{"compound": "dissociation step O2(ad) → 2 O(ad) on tetragonal WSi2(112) with Si termination and 12.9 × 10¹⁴ preadsorbed O atoms per cm²", "system": "slab cell with a surface area of 1.24 nm²", "method": "rev-vdW-DF2", "remark": "the surface itself rearranges; the layer rearranges into a higher form than its reference, and a lower one may exist; may include a further rebuilding of the surface", "d(O–O) at the saddle point for the bond being cleaved [angstrom]": 1.87, "ν_imag of the transition state (magnitude, slab frozen) [cm⁻¹]": 255, "net charge on the adsorbate at the saddle point (Bader partitioning) [e]": -2.06, "zero-point energy correction to the forward activation energy [eV]": -0.04}